{"compound": "Ag2ZnSnS4", "space_group": "I-42m", "system": "+2.4% biaxial strain in the (100) plane, other dimensions held", "method": "PET-OMAD-S (machine-learned potential)", "energy difference ΔE with respect to the unstrained lattice [meV per atom]": 10.34, "mean biaxial stress (tension positive) [GPa]": 2.929}
{"compound": "WTi3Si4", "space_group": "Pmm2", "system": "-1% uniaxial strain along [001]", "method": "DFT-PBEsol", "energy difference ΔE with respect to the unstrained lattice [meV per atom]": 0.329, "uniaxial stress (tension positive) [GPa]": -0.979}
{"compound": "Pt3SeS5", "system": "2D sheet, under an in-plane biaxial strain of +2.25%", "method": "DFT-PBE", "energy difference ΔE with respect to the unstrained lattice [meV per atom]": 11.96, "mean in-plane 2D stress (positive = tensile) [N/m]": 2.258}
{"compound": "monoclinic SnSi3CGe3", "space_group": "#8", "system": "+1.5% axial strain along [010] at fixed cross-section", "method": "DFT-PBE", "energy difference ΔE with respect to the unstrained lattice [meV per atom]": 1.963, "uniaxial stress (tension positive) [GPa]": 2.152}
{"compound": "rhombohedral Li2Cr3TeO8", "space_group": "#166", "system": "under biaxial strain of +1.5% in the (10-10) plane", "method": "PET-OMat-S (machine-learned potential)", "energy difference ΔE with respect to the unstrained lattice [meV per atom]": 3.557, "mean biaxial stress (tension positive) [GPa]": 3.341}
{"compound": "NiAs-type BaO", "space_group": "P63/mmc", "system": "+1% biaxial strain in the (0001) plane, other dimensions held", "method": "MACE-MPA-0 (machine-learned potential)", "energy difference ΔE with respect to the unstrained lattice [meV per atom]": 2.229, "mean biaxial stress (tension positive) [GPa]": 1.631}
{"compound": "trigonal Zr3CN2", "space_group": "#164", "system": "+0.75% axial strain in the [1-100] direction", "method": "MACE-MPA-0 (machine-learned potential)", "energy difference ΔE with respect to the unstrained lattice [meV per atom]": 0.850, "uniaxial stress (tension positive) [GPa]": 2.903}
{"compound": "orthorhombic InAlPSb", "space_group": "#25", "system": "shear strain of +1.5% between the [010] and [100] directions", "method": "DFT-PBE", "energy difference ΔE with respect to the unstrained lattice [meV per atom]": 0.403, "shear stress τ [GPa]": 0.309}
{"compound": "PtSSe", "system": "2D sheet, under an in-plane biaxial strain of +4.8%", "method": "GFN1-xTB (tight binding)", "energy difference ΔE with respect to the unstrained lattice [meV per atom]": 38.83, "mean in-plane 2D stress (positive = tensile) [N/m]": 3.128}
{"compound": "tetragonal Cd2ZnTe3", "space_group": "#119", "system": "-2% axial strain in the [001] direction", "method": "bond-order (force field)", "energy difference ΔE with respect to the unstrained lattice [meV per atom]": 1.323, "uniaxial stress (tension positive) [GPa]": -0.655}
{"compound": "B11 TiCu", "system": "-1% axial strain in the [001] direction", "method": "EAM (force field)", "energy difference ΔE with respect to the unstrained lattice [meV per atom]": 0.162, "uniaxial stress (tension positive) [GPa]": -0.461}
{"compound": "ilmenite CoTiO3", "system": "under biaxial strain of +1.5% in the (10-10) plane", "method": "rigid-ion Morse (force field)", "energy difference ΔE with respect to the unstrained lattice [meV per atom]": 4.065, "mean biaxial stress (tension positive) [GPa]": 3.979}
{"compound": "trigonal In3GaSe3S", "space_group": "#156", "system": "under biaxial strain of -3% in the (0001) plane", "method": "PBE+D3(BJ)", "energy difference ΔE with respect to the unstrained lattice [meV per atom]": 15.32, "mean biaxial stress (tension positive) [GPa]": -2.976}
{"compound": "rhombohedral PbSiF6", "space_group": "#148", "system": "(10-10) in-plane biaxial strain of +1%, no out-of-plane cell relaxation", "method": "DFT (LDA)", "energy difference ΔE with respect to the unstrained lattice [meV per atom]": 0.383, "mean biaxial stress (tension positive) [GPa]": 0.740}
{"compound": "Sb2Se2Te", "system": "2D sheet, under an in-plane biaxial strain of +4.5%", "method": "DFT-PBE", "energy difference ΔE with respect to the unstrained lattice [meV per atom]": 28.77, "mean in-plane 2D stress (positive = tensile) [N/m]": 3.183}
{"compound": "orthorhombic ordered Mg0.25Zn0.75O", "space_group": "#25", "system": "+1.6% axial strain along [100] at fixed cross-section", "method": "PET-OMat-S+D3(BJ) (machine-learned potential)", "energy difference ΔE with respect to the unstrained lattice [meV per atom]": 1.988, "uniaxial stress (tension positive) [GPa]": 3.261}